DFT results

Q: What does PBEsol give for BiGaK<sub>2</sub>O<sub>4</sub> [P2/m]?
A: The E<sub>f</sub> is -1.46 eV/atom.